HCN adsorbed on Ir(211) by rev-vdW-DF2 => shortest bond from adsorbate C to surface Ir 2.00 Å, shortest bond from adsorbate N to surface Ir 1.92 Å, C-H bond length within the adsorbate 1.09 Å, C-N bond length within the adsorbate 1.26 Å